IrPS [#31]; LAK; computed excess of the least direct gap over the band gap in LAK: 0.57 eV